Calculations on Cl as a dilute alloying solute in ordered Zr0.5Ti0.5C (R-3m, no. 166) with r2SCAN yield an E_sol(Cl_C) of -1.47 eV, a ΔH_sol(Cl on C site) at saturation of 1.33 eV and a Cl_C defect relaxation volume ΔV_rel of 10.6 Å³. Calculations on Cl as a dilute alloying solute in C2GaZr4 (Cmcm, no. 63) with r2SCAN yield an E_sol(Cl_C) of -1.98 eV, a ΔH_sol(Cl on C site) at saturation of 1.17 eV and a Cl_C defect relaxation volume ΔV_rel of 9.6 Å³. Calculations on a dilute Cl solute in ScC (Pnma) with r2SCAN yield an E_sol(Cl_C) of -0.10 eV, a ΔH_sol(Cl on C site) at saturation of 3.84 eV and a Cl_C defect relaxation volume ΔV_rel of 11.5 Å³.